formula & space group & method & remark & ΔEf [eV per atom] & experiment \\
\hline
TaNiCuAl & F-43m & mBEEF & - & -0.3 & - \\
orthorhombic Cd1 Sb2 Sr2 & No. 36 & LAK & doubtful: it includes the strain energy of another functional's geometry & -0.9 & - \\
cubic N1 Nd3 Pb1 & No. 221 & r²SCAN & - & -1.1 & - \\
monoclinic N3 Ru1 W2 & No. 8 & AM05 & doubtful: it includes the strain energy of another functional's geometry & -0.2 & - \\
triclinic Rb3 Se6 Si2 Tl1 & No. 1 & r²SCAN & - & -1.0 & - \\
monoclinic S1 Sc1 Se1 Y1 & No. 8 & DFT-LDA & doubtful: it includes the strain energy of another functional's geometry & -2.0 & - \\
Sr2Ga2Al2Te5S3 & P1 & GGA-PBEsol & - & -0.9 & - \\
triclinic Na1 O4 Se1 & No. 2 & HSE & - & -0.9 & - \\
V2Ag3Zn & P4/mmm & r²SCAN+rVV10 & not the ground state; doubtful & 0.3 & - \\
KP3 & I4/mcm & r²SCAN & - & 0.0 & - \\
XeF2 & I4/mmm & SevenNet-0+D3(BJ) (machine-learned potential) & - & -0.5 & formation enthalpy = -39.2 kcal/mol (solid, 298 K) \\
trigonal Bi1 Cl6 Ga1 & No. 149 & r²SCAN+D3(BJ) & - & -1.3 & - \\
tetragonal Al4 Ta1 Ti2 & No. 139 & PET-OMAD-S (machine-learned potential) & - & -0.3 & - \\
monoclinic Se2 Te1 & No. 5 & rev-vdW-DF2 & - & 0.0 & - \\
cubic Ag1 As1 Ca1 Sr1 & No. 216 & PET-OMAD-S (machine-learned potential) & - & -0.7 & - \\
orthorhombic Hg1 Pb2 S1 Te2 & No. 44 & r²SCAN & - & -0.3 & - \\
orthorhombic In1 Zr5 & No. 65 & HSE & - & -0.1 & - \\
orthorhombic Ge1 Mg3 O1 & No. 74 & r²SCAN & - & -1.2 & - \\
In3GaAs3Sb & R3m & MACE-MPA-0 (machine-learned potential) & - & -0.2 & - \\
rhombohedral Al1 Cu1 F6 & No. 148 & HSE & - & -2.6 & - \\
tetragonal Hg1 Na2 Si1 Te4 & No. 121 & GGA-PBEsol & - & -0.3 & - \\
tetragonal As1 Nb1 P1 & No. 129 & GGA-PBEsol & - & -0.6 & - \\
orthorhombic C4 Ta1 Ti1 V2 & No. 25 & SOGGA & - & -0.6 & - \\
orthorhombic Cl1 Cs2 F3 Pd1 & No. 38 & mBEEF & - & -2.3 & - \\
rhombohedral Pb7 Si1 & No. 160 & r²SCAN+SOC & - & 0.2 & - \\
orthorhombic Al1 Cu1 Ga1 Ta1 & No. 47 & r²SCAN & - & -0.3 & - \\
tetragonal Cd1 Pt1 Sc1 & No. 107 & TM & - & -0.7 & - \\
hexagonal B2 Ba3 Hf3 O12 & No. 189 & r²SCAN+D3(BJ)-ATM & - & -3.4 & - \\
tetragonal Al1 C1 Zr1 & No. 129 & WC & doubtful: it includes the strain energy of another functional's geometry & -0.6 & - \\
orthorhombic ordered Ba₀.₇₅Ca₀.₂₅Te & No. 65 & GGA-PBEsol & - & -1.7 & - \\
HfTiAg & P4/nmm & optB88-vdW & - & -0.1 & - \\
tetragonal Cu1 Hf1 Sc2 & No. 123 & vdW-DF3-opt2 & - & -0.1 & - \\